Computed values

formula; symmetry; theory; formation energy [eV per atom]
Zn2Mg3Ag; Amm2, orthorhombic; MACE-MPA-0 (machine-learned potential); -0.1